Calculated properties

Compound  Symmetry  Case  Functional  Result  expt.
lithium zinc gallium sulfide LiZn3GaS5  #1  -  a fit to the RPA's screening (on r2SCAN's bands)  range-separation parameter 1.26 Å⁻¹  -
Sc3PS2  #71  -  DFT (r2SCAN)  net magnetization 0.0 μ_B/atom  -
In2GeTe  #122  start: HSE06  G₀W₀@HSE06  min. Eg^dir (G0W0, HSE06 start) 0.60 eV; Eg^dir − Eg (HSE06+G0W0) 0.00 eV  -
Zr5BSb3  #193  -  DFT (r2SCAN)  bulk modulus 125 GPa  -
Fe3Si  I-42m  (101) surface  DFT (r2SCAN)  surface energy γ 2.1 J/m²  -
chalcopyrite CuAlTe2  -  -  derived from AMSET without the carriers' screening of phonons (r2SCAN's bands fitted to HSE06's, with spin-orbit coupling), and from the phonons' Boltzmann equation (r2SCAN+rVV10)  ZT_max (p-type, T = 600 K, κph scaled from 300 K) 0.251  -
antiperovskite Sc3InC  #221  -  DFT (r2SCAN)  atomic volume 19 Å³ per atom  -
monoclinic Pt3Si  -  -  DFT (r2SCAN)  formation enthalpy -0.5 eV/atom  Pt3Si (phase not stated): formation enthalpy -211 kJ/mol, or -0.546 eV/atom (298 K)
Sr-Mg-Bi compound SrMg2Bi2  #164  -  hybrid DFT (HSE06)  computed minimum direct band gap 1.13 eV  -
YAlO3  Pnma  -  DFT (r2SCAN)  low-frequency dielectric constant 17  static permittivity 16 (300 K, at 10 GHz)
ZnSc2Se4  Fd-3m  -  DFT (r2SCAN)  atomic volume 24 Å³ per atom  -
Cu2GaAlSe2S2  C2  -  DFT (r2SCAN)  high-frequency dielectric constant ε∞ (r2SCAN) 7.32  -
Zn3In2S6  R3  -  r2SCAN+rVV10  bulk modulus 53 GPa  -
strontium europium copper oxide Sr2EuCu3O7  #47  -  DFT (r2SCAN)  atomic volume 13 Å³ per atom  -
calcium cadmium oxide CaCdO2  #166  -  hybrid DFT (HSE06)  net magnetization 0.0 μ_B/atom  -
SrNi3Ga2  Cmmm  -  DFT (r2SCAN)  elastic shear modulus 48 GPa; E 125 GPa  -